DFT results

crystal & symmetry & system & functional & remark & result \\
\hline
ScHfMo$_{4}$ & F$\bar{4}$3m, no. 216 & Ta$_{\mathrm{Mo}}$, 1 of 16 replaced & BLYP & - & density of states N(E) averaged over approximately E$_{F}$ ± 0.4 eV 0.891 states/eV per atom \\
FeIr3 & Pm-3m & In substituting for Fe, 1 in 8 & r²SCAN & doubtful & density of states N(E) averaged over approximately E$_{F}$ ± 0.4 eV 0.885 states/eV per atom; total spin magnetic moment of the cell 25.71 μB; largest on-site spin moment 3.280 μB \\
Ba$_{3}$In$_{2}$Bi$_{3}$Sb & Cm, no. 8 & - & r²SCAN & - & density of states N(E) averaged over approximately E$_{F}$ ± 0.4 eV 0.222 states/eV per atom; mixing enthalpy with respect to C2/m Ba$_{3}$In$_{2}$Bi$_{4}$ and C2/m Ba$_{3}$In$_{2}$Sb$_{4}$ 0.793 meV/atom \\
Ni$_{6}$Zn$_{2}$C & P4/mmm, no. 123 & N$_{\mathrm{C}}$, 1 of 4 replaced & HSEsol & - & density of states N(E) averaged over approximately E$_{F}$ ± 0.4 eV 0.271 states/eV per atom \\